## In₂Al₂AsPSb₂ (Pm)
revPBE+D3(BJ) results
E_form: -0.08 eV atom⁻¹

## CrSi (chromium monosilicide) (P6₃/mmc)
GGA-PBE results
E_form: 0.46 eV atom⁻¹
observed: CrSi (P213): formation enthalpy -15 kcal/mol (298 K)